Crystal; Functional; Minimum distance across the interface d_min [Å]; Interfacial dipole shift [eV]
fcc aluminum (111)/orthorhombic germanium selenide (100) interface; r2SCAN+rVV10; 2.83; -0.132
tetragonal tantalum tetratelluride (100)/rhombohedral SrZrN2 (10-14) interface; r2SCAN+rVV10; 3.29; 1.62
rutile ruthenium dioxide (101)/tetragonal silver orthosilicate (110) interface; r2SCAN+rVV10; 2.27; 0.936
Pm-3m VTc(110) on I-42d AgGaSe2(101), fit 2; r2SCAN+rVV10; 2.41; -0.0717
Fm-3m CoSi2(111) on Imma Zn2SnO4(001) [spinel (100)]; r2SCAN+rVV10; 1.64; 0.951
orthorhombic dicobalt silicide (001)/monoclinic tantalum pentoxide (100) interface; r2SCAN+rVV10; 1.90; 0.138
cubic LaPd3 (111)/orthorhombic Li2PdO2 (011) interface; r2SCAN+rVV10; 2.46; 1.18
trigonal CaZn2P2 (10-11)/tetragonal Si3Ge (110) [diamond structure (100)] interface; r2SCAN+rVV10; 2.28; -1.05
I4/mmm MoSi2(001) on Fm-3m RbF(100); r2SCAN+rVV10; 1.67; 2.33
D03 triiron silicide (111)/trigonal lanthanum oxyselenide (0001) interface; r2SCAN+rVV10; 1.87; 0.955
Pnnm PtGe2(010) on I4mm Pb2ZrTiO6(110) [perovskite (100)]; r2SCAN+rVV10; 1.89; 1.82
tetragonal molybdenum dioxide (100)/rhombohedral cadmium cyanamide (01-12) interface, lattice match 2; r2SCAN+rVV10; 2.09; 1.29